Calculated properties

When Mo₂IrO₆ [P3̄m1, No. 164] (P = 2.5 GPa) is calculated with OFR2 (remark: not the ground state), the density of states within about 0.2 eV of the Fermi energy is 0.221 states/eV per atom, the DOS spin polarization near E_F is -29.03 % and the largest on-site spin moment is 1.714 μB.

We ran vdW-DF2 on Ruddlesden-Popper Ba₂ZrO₄ (+1.5% [001]/[100] shear strain) (remark: doubtful) and found that its harmonic average of the effective mass of holes over crystal directions is 1.801 m₀.

We ran MACE-MPA-0 (machine-learned potential) on Ta₄CrW₃N₄ [I4mm, No. 107] ((001)-plane biaxial strain: -1.5%) and found that its strain energy is 9.002 meV atom⁻¹ and its average in-plane stress (tensile positive) is -7.956 GPa.

We ran MACE-MPA-0 (machine-learned potential) on Au₄AgGa [Cmmm, No. 65] (lattice fixed to that of Au₄CuGa) and found that its B_0 is 163 GPa.

We ran WC on Hf2Ge [I4/mcm] and found that its density of states within about 0.2 eV of the Fermi energy is 0.409 states/eV per atom.

We ran WC on VCuAl [P4/nmm] (-1.5% biaxial strain in the (100) plane) and found that its density of states within about 0.2 eV of the Fermi energy is 0.566 states/eV per atom.

We ran r2SCAN+D3(BJ) on LaH₂I [R3̄m, No. 166] and found that its lattice parameter a is 4.098 Å, its c is 34.11 Å, its volumetric mass density is 5.378 g/cm³ and its mean NN distance is 2.603 Å.

We ran vdW-DF-C09 on TiMnTe4 [P-3m1] and found that its density of states within about 0.2 eV of the Fermi energy is 0.626 states/eV per atom, its DOS spin polarization near E_F is 17.97 % and its largest on-site spin moment is 3.159 μB.

We ran SCAN+rVV10 on Al₃As₂Sb [Immm, No. 71] and found that its calculated bandgap is 0.00 eV.

When Ga4S3Se2Te [Cm] is calculated with rev-vdW-DF2, the volumetric mass density is 4.959 g/cm³, the mean NN distance is 2.452 Å, the lattice parameter a is 6.446 Å, the cell length b is 3.666 Å, the c is 18.83 Å and the ∠(a, c) of the conventional cell is 95.94 deg.

When RbMnSb [P4/nmm] (on the lattice of RbMnBi) is calculated with r2SCAN+rVV10, the calculated bandgap is 1.16 eV.

We ran DFT-PBEsol on Ir₂Pb [Pnma, No. 62] and found that its frequency of the lowest Γ-point optical mode (negative values denote imaginary frequencies) is 50.25 1/cm.

When Sb₅GaP₅As [Pmm2, No. 25] is calculated with r2SCAN+D3(BJ)+SOC, the density of states within about 0.4 eV of the Fermi energy is 0.345 states/eV per atom.

When TeSe3O [P1] (at 2 GPa) is calculated with DFT-PBEsol (remark: doubtful), the harmonic average of the effective mass of holes over crystal directions is 0.572 m₀.

We ran TM on CuNi [Pmma, No. 51] and found that its density of states within about 0.2 eV of the Fermi energy is 1.173 states/eV per atom.

We ran DFT-r2SCAN on TiSi [Cmmm, No. 65] and found that its frequency of the lowest Γ-point optical mode (negative values denote imaginary frequencies) is 149.0 1/cm.